Calculated properties

rhombohedral MgLuAlO4 [R3m], neutral Mg-on-Al antisite defect (MgAl), 28-atom simulation cell
functional: HSE06
computed widest gap in the density of states around E_F: 5.406 eV
computed HOMO-LUMO gap: 0.000 eV
total spin moment per cell: 1 μB
largest atomic spin magnetic moment: 0.117 μB

rhombohedral Ta3MoVSe10 [R3m]
functional: LDA
N(E) within ~0.4 eV of E_F: 0.539 states/eV per atom
spin polarization around the Fermi energy: -2.97 %
largest atomic spin magnetic moment: 0.821 μB